First-principles data

Q: What does r²SCAN+SOC give for Ag2ZrTe3 (C2/m) (remark: The undoped crystal's own electrons and holes change the coefficient by 10 μV/K or more up to 10¹⁹ per cm³ at 600 K and up to 10²⁰ at 900 K, and the second set's often at heavier doping and lower temperature too. Those values hang on the gap, and on giving electrons and holes the same relaxation time. r2SCAN usually makes a gap too narrow. HSE06 gives these bands a gap of 0.77 eV)?
A: The relaxation-time-normalized electrical conductivity of the undoped crystal at 300 K is 0.00029 ×10¹⁸ per Ω m s, the relaxation-time-normalized electrical conductivity of the undoped crystal at 600 K is 0.079 ×10¹⁸ per Ω m s and the relaxation-time-normalized electrical conductivity of the undoped crystal at 900 K is 0.61 ×10¹⁸ per Ω m s.